c-In2O3, interstitial Ni, charge +2, 2 unpaired electrons
functional: r²SCAN
on-site force constant of Ni (softest direction): 10.9 eV/Å²
on-site force constant of Ni (intermediate direction): 10.9 eV/Å²
on-site force constant of Ni (stiffest direction): 11.0 eV/Å²